Calculated properties

Formula & Symmetry & Case & Theory & Remark & Highest phonon wavenumber at q = 0 (without LO–TO splitting) [cm^-1] \\
\hline
InAlLa2Sr4O2 & I4/mmm & in the unit cell of Ca4La2AlInO2 & r²SCAN & without LO-TO splitting & 431 \\